orthorhombic aluminum vanadate (AlVO4) (C222_1, orthorhombic), electrons as charge carriers; HSE06 with spin–orbit coupling; Seebeck coefficient α for a doping density of 1e+18/cm³ at 300 K -737 μV/K; Seebeck coefficient α for a doping density of 1e+19/cm³ at 300 K -539 μV/K; Seebeck coefficient α for a doping density of 1e+20/cm³ at 300 K -342 μV/K; Seebeck coefficient α for a doping density of 1e+21/cm³ at 300 K -158 μV/K